First-principles data

dhcp cobalt (P6$_3$/mmc, hexagonal) by PBE -> net magnetization 1.59 μB per atom [lab value: Co (fcc, Fm-3m): saturation moment per atom = 1.7 μB (approximate value)]
Co$_2$RuTa (P4/mmm, tetragonal) by MACE-MPA-0 (machine-learned potential) (remark: without LO-TO splitting) -> highest optical phonon frequency at Γ 189 cm⁻¹